First-principles data

- amorphous SiBCN with 8% H (modelled as Si28B24N54C8H10), reaction B-C + NH3 → B-NH2 + H-C of one molecule with one B-C bond, at one 1.57 Å bond picked as typical, with the attacked B bonded to 2 N and 1 C, and the leaving C to 2 B and 2 Si at angles of 108°, 113° and 114° to the bond: rev-vdW-DF2 on r2SCAN+rVV10 geometries (remark: barely checked against measurements; the glass is a bond-switching model; this glass's gap and easiest reactions may be those of defects; probably about 0.2 eV too low, to judge by coupled cluster on molecules) transition-state energy (relative to the free gas and the empty glass) 1.88 eV, activation barrier (from the molecule's lowest state beside the bond) 2.12 eV